monoclinic KO3Cl (010) surface, 11.2 Å thick
functional: r2SCAN+rVV10
electron affinity (EA): 1.29 eV

GeSi2N4 [Pm], substitutional Al on the Si site (site 1 of 4), 1/12 substitution
functional: GGA-PBEsol
substitution energy: 1.34 eV

CoCu2Au3In6 [P2/m]
functional: GGA-PBEsol
enthalpy of formation: -0.02 eV atom⁻¹

cuprite-type Ag2O [Pn-3m], (111) surface, 8.0 Å film
functional: DFT-LDA
theoretical minimum direct band gap: 0.654 eV
observed: bulk Ag2O (Pn-3m): band gap 1.2 eV